DFT results

Experimentally, CsMgCl3 (P63/mmc) has a = 7.269, c = 6.187 Å (hexagonal, CsNiCl3 type, single crystal, X-ray diffraction). PBE gives hexagonal caesium magnesium chloride [P6₃/mmc, no. 194] a lattice constant a of 7.453 Å and a lattice constant c of 6.271 Å.
PBE predicts that Pd₄S₅Se₃ [R3, no. 146] has a calculated band gap of 0.0 eV.
PBE gives In3Ag [I4/mmm] a density of states within about 0.4 eV of the Fermi level of 0.427 states/eV per atom.
r²SCAN gives the (100) surface of Sc3CoC4 [Immm] (5.1 Å film) a work function of 4.0 eV.